Calculated properties

| Formula | Space group | Case | Theory | Result |
|---|---|---|---|---|
| tetragonal Nb₄Ru₅Ti | P4/mmm, tetragonal | - | DFT (r2SCAN) | V/N 15.5 Å³ per atom |
| monoclinic NiPdPt₂Si₄ | Pm, monoclinic | shear strain of +1.5% between the [001] and [100] directions | optB88-vdW | D(E) averaged from about 0.2 eV below to about 0.2 eV above EF 0.282 states/eV per atom |